Calculated properties

Task: estimate the r2SCAN result for the 14 Zn atoms in a-In–Ga–Zn–O with cation ratio In:Ga:Zn = 2:2:1 (pristine, quenched model 1) (remark: not checked against measurements; a learned potential made the glass).
Answer: mean initial-state Zn 1s binding-energy shift (of the 11 bonded to 4 O, relative to the mean of all) 0.03 eV and mean initial-state Zn 1s binding-energy shift (of the 3 bonded to 5 O, relative to the mean of all) -0.10 eV

Task: estimate the r2SCAN result for the 24 Zn atoms in low-density non-crystalline InGaZnO4 (mass density 5.24 g/cm³) (pristine, quenched model 5) (remark: not checked against measurements; a learned potential made the glass).
Answer: mean initial-state Zn 1s binding-energy shift (of the 18 bonded to 4 O, relative to the mean of all) -0.11 eV and mean initial-state Zn 1s binding-energy shift (of the 4 bonded to 5 O, relative to the mean of all) 0.09 eV

Task: estimate the r2SCAN result for the 24 Zn atoms in a-In–Ga–Zn–O with cation ratio In:Ga:Zn = 4:2:3 (pristine, quenched model 5) (remark: not checked against measurements; a learned potential made the glass).
Answer: mean initial-state Zn 1s binding-energy shift (of the 19 bonded to 4 O, relative to the mean of all) 0.08 eV and mean initial-state Zn 1s binding-energy shift (of the 5 bonded to 5 O, relative to the mean of all) -0.32 eV

Task: estimate the r2SCAN result for the 36 Zn atoms in a-In–Ga–Zn–O with cation ratio In:Ga:Zn = 1:1:2 (pristine, quenched model 4) (remark: not checked against measurements; a learned potential made the glass).
Answer: mean initial-state Zn 1s binding-energy shift (of the 25 bonded to 4 O, relative to the mean of all) 0.00 eV and mean initial-state Zn 1s binding-energy shift (of the 9 bonded to 5 O, relative to the mean of all) -0.19 eV